Simulation summary

Task: estimate the HSE06 result for CaLaNiO4 (I4mm).
Answer: computed band gap 0.00 eV

Q: What does r²SCAN give for B4MoSc (#191)?
A: The real part ε1 of the complex permittivity for 633 nm light is 1.5 and the imaginary permittivity ε″ at 633 nm is 22.

Q: What does r²SCAN give for Sr2AuAl4Si3 (P-4m2)?
A: The lightness in the CIE L*a*b* color space is 79, the a* value is 2, the CIE b* is -1 and the metric chroma C*ab is 2.

Q: What does HSE06 give for BiCs2F6Li (#225)?
A: The computed band gap is 6.27 eV.

Q: What does r²SCAN give for Ag3CuO2 (R-3m)?
A: The calculated density is 7.00 g/cm^3.

Q: What does r²SCAN give for In2MnRh3 (#164)?
A: The cell volume per atom is 15.7 Å3/atom.

Q: What does r²SCAN give for Cd3H12Ir2 (#1)?
A: The stiffness matrix element C24 is 4.6 GPa, the stiffness matrix element C25 is -4.5 GPa, the stiffness matrix element C26 is -1.4 GPa, the stiffness matrix element C34 is 9.1 GPa, the stiffness matrix element C35 is -3.2 GPa and the stiffness matrix element C36 is -3.8 GPa.

Q: What does r²SCAN give for Ba2C2Ni (#164)?
A: The absorptive part of the interband relative permittivity at 0.5 eV is 9.1, the absorptive part of the interband relative permittivity at 0.75 eV is 5.2, the absorptive part of the interband relative permittivity at 1 eV is 5.5, the absorptive part of the interband relative permittivity at 1.25 eV is 7.4, the absorptive part of the interband relative permittivity at 1.5 eV is 4.7 and the absorptive part of the interband relative permittivity at 2 eV is 7.2.

Q: What does r²SCAN give for AsCTa2 (#160) (remark: metallic, and in good metals electrons carry most of the heat)?
A: The Wiedemann–Franz electronic thermal conductivity at 300 K is 32 W/m-K, the K/G is 1.77, the longitudinal sound velocity is 5.57 km s⁻¹, the transverse elastic wave velocity vt is 3.16 km s⁻¹, the average sound velocity is 3.51 km s⁻¹, the characteristic Debye temperature Θ is 433 K and the minimum lattice thermal conductivity is 1.1 W/m-K.

Q: What does r²SCAN give for W2CrIr9 (P4/mmm)?
A: The μ_0M_s is 0.18 T and the spin polarization at EF is 42 %.

Q: What does r²SCAN shifted to the HSE06 gap give for ordered Cs0.25Rb0.75Au (#166)?
A: The computed offset of the absorption onset above the band gap is 1.28 eV, the direct absorption edge (α = 10 μm⁻¹) is 2.17 eV, the linear absorption coefficient (direct transitions, 589 nm) is 7.2 per μm and the theoretical maximum power conversion efficiency of a 0.5 μm thick solar cell from direct absorption is 4.3 %.

Task: estimate the r²SCAN result for AlCuHf4N2 (#187).
Answer: absorptive part ε2 of the interband dielectric function averaged from 800 to 2500 nm 33

Task: estimate the r²SCAN result for Au7Pd4 (#2).
Answer: computed band gap with SOC 0.00 eV

Task: estimate the r²SCAN result for Ba2Mg6ZnGa (R-3m).
Answer: E_form -0.12 eV atom⁻¹

Q: What does r²SCAN give for Cs2InPu3O12 (R-3m)?
A: The net spin magnetic moment including spin–orbit interaction is 4.77 μB per formula unit.

Task: estimate the r²SCAN+U result for Fe2ScF9 (P-3m1).
Answer: K/G 2.23, longitudinal sound velocity 7.58 km s⁻¹, transverse elastic wave velocity vt 4.02 km s⁻¹, average sound velocity 4.49 km s⁻¹, characteristic Debye temperature Θ 542 K and minimum lattice thermal conductivity 1.4 W/m-K